Simulation summary

| crystal | symmetry | functional | result |
|---|---|---|---|
| C12H12Cl4N2O2Pu | P-1 | r2SCAN+rVV10 | elastic constant (C24) 3.9 GPa; elastic constant (C25) -2.3 GPa; elastic constant (C26) 2.7 GPa; elastic constant (C34) 3.1 GPa; elastic constant (C35) -3.6 GPa; elastic constant (C36) 2.7 GPa |
| Ag<sub>2</sub>Pd(SO<sub>4</sub>)<sub>2</sub> | P-1, No. 2 | r2SCAN | elastic constant (C45) 1.8 GPa; elastic constant (C46) -1.4 GPa; elastic constant (C56) -2.8 GPa |
| ScMnB<sub>4</sub> | Pbam, No. 55 | r2SCAN | elastic constant (C11) 528 GPa; elastic constant (C12) 104 GPa; elastic constant (C13) 80.0 GPa; elastic constant (C22) 530 GPa; elastic constant (C23) 86.7 GPa; elastic constant (C33) 393 GPa |
| Ba2ScMoO6 | I4/mmm | r2SCAN+U | elastic constant (C11) 289 GPa; elastic constant (C12) 95.7 GPa; elastic constant (C13) 88.9 GPa; elastic constant (C33) 304 GPa; elastic constant (C44) 71.6 GPa; elastic constant (C66) 98.9 GPa |